DFT results

Ir(111) with a quarter monolayer of O adsorbed at fcc hollows in a (2×2) pattern, surface Ir atom (bonded to O and 9 Ir, and to N of the adsorbate; 1.1 Å below the adsorbate-free surface's top heavy atom) beside intact adsorbed aniline, 0.98 nm⁻² coverage
functional: PBEsol ΔSCF on r²SCAN+rVV10 geometries
remark: its lab check passed, but had no case like this; a bond of the surface opens
iridium 4f7/2 electron binding energy below the Fermi level after calibration against a single experimental peak: 60.92 eV
Ir 4f7/2 relative binding energy (substrate line set to zero): 0.11 eV